First-principles data

compound & space group & method & remark & mixing energy relative to WRuNi$_{2}$ and MoRuNi$_{2}$ in the P4/mmm structure [meV per atom] \\
\hline
monoclinic Mo$_{2}$WRu$_{3}$Ni$_{6}$ & C2/m, no. 12 & BLYP & doubtful: it includes the strain energy of another functional's geometry & -0.607 \\
MoW2Ru3Ni6 & C2/m & RPA@r²SCAN & - & -15.70 \\